Computed values

Crystal & Case & Functional & Remark & Vertical charge transition level (charge +1 to 0) above the valence-band maximum of 4H-SiC [eV] & Relaxation energy after the vertical transition from charge +1 to 0 [eV] & Vertical charge transition level (charge 0 to +1) above the valence-band maximum of 4H-SiC [eV] & Relaxation energy after the vertical transition from charge 0 to +1 [eV] & ΔQ between the relaxed geometries of charge states +1 and 0 [amu^½ Å] \\
\hline
V_C near the interface of SiO₂ on the 4H polytype of SiC, (11̄00) face & 4H-SiC region, 3.8 Å from interface no. 2, 4 Si in the site's first coordination shell & HSE & one site in one model; this method missed its lab check & 2.26 & 0.73 & 0.80 & 0.74 & 2.5 \\